Simulation summary

crystal; symmetry; case; theory; remark; result
hexagonal Ta₄TiN₅; P-6m2; -; GGA-PBEsol; -; "density of states within about 0.2 eV of the Fermi level 0.310 states/eV per atom; shear modulus (Hill average) 236.4 GPa; Young's modulus (Hill average) 576.5 GPa; elastic constant C11 649.4 GPa; elastic constant C12 195.8 GPa; elastic constant C13 140.5 GPa"
Pd5Pt; Cmmm; -; r2SCAN+rVV10; -; density of states within about 0.2 eV of the Fermi level 1.911 states/eV per atom
tetragonal Ti₂MoB₂; P4/mbm; -; HSE06 hybrid DFT; -; density of states within about 0.2 eV of the Fermi level 0.358 states/eV per atom
Mn2FeSn3; Cmmm; -; HSE06 hybrid DFT; -; "density of states within about 0.2 eV of the Fermi level 0.287 states/eV per atom; spin polarisation near the Fermi level 11.85 %; largest spin moment on one atom 4.087 μB"
CrB-type niobium monoboride; -; (010) biaxial strain, ε = +3%; r2SCAN meta-GGA; -; "density of states within about 0.2 eV of the Fermi level 0.220 states/eV per atom; mean Fermi velocity 5.742 10⁵ m/s; energy relative to the unstrained cell 38.00 meV/atom; mean in-plane stress, positive in tension 16.92 GPa"
ScV5; Cmmm; -; revTPSS; -; density of states within about 0.2 eV of the Fermi level 1.560 states/eV per atom
orthorhombic RuPt; Pmmn; -; AM05; -; "density of states within about 0.2 eV of the Fermi level 0.967 states/eV per atom; mean Fermi velocity 4.489 10⁵ m/s"
La4GeP; P4/mmm; -; GGA-PBEsol; -; "density of states within about 0.2 eV of the Fermi level 0.814 states/eV per atom; shear modulus (Hill average) 14.05 GPa; Young's modulus (Hill average) 39.00 GPa; elastic constant C11 76.31 GPa; elastic constant C12 49.00 GPa; elastic constant C13 48.20 GPa"
tetragonal Ba₃CuN₂O; P4/mmm; -; HSE06 hybrid DFT; doubtful: a missing or small moment may come from starting with too little spin, or none; density of states within about 0.2 eV of the Fermi level 0.417 states/eV per atom
hexagonal HfTaCSb; P-6m2; -; r2SCAN meta-GGA; -; density of states within about 0.2 eV of the Fermi level 0.329 states/eV per atom
β-WB; Cmcm; +1% uniaxial strain along [001]; r2SCAN+SOC; -; "density of states within about 0.2 eV of the Fermi level 0.377 states/eV per atom; mean Fermi velocity 6.690 10⁵ m/s; energy relative to the unstrained cell 1.265 meV/atom; uniaxial stress, positive in tension 4.101 GPa"
monoclinic BaCaN₄; C2; -; MS-PBEl; -; density of states within about 0.2 eV of the Fermi level 0.481 states/eV per atom
hexagonal Cu₃Sn; P6₃/mmc; -; r2SCAN+rVV10; doubtful; density of states within about 0.2 eV of the Fermi level 0.280 states/eV per atom
Si4CGe3; Amm2; -; MS1; -; density of states within about 0.2 eV of the Fermi level 0.043 states/eV per atom
orthorhombic Nb₄AsP₃; Pmm2; -4.5% (001) biaxial strain, out-of-plane dimension fixed; MS-PBEl; -; "density of states within about 0.2 eV of the Fermi level 0.152 states/eV per atom; energy relative to the unstrained cell 111.5 meV/atom; mean in-plane stress, positive in tension -26.59 GPa"
cubic PtCu₂; Fm-3m; -; DFT-LDA; -; "density of states within about 0.2 eV of the Fermi level 0.391 states/eV per atom; mean Fermi velocity 3.477 10⁵ m/s"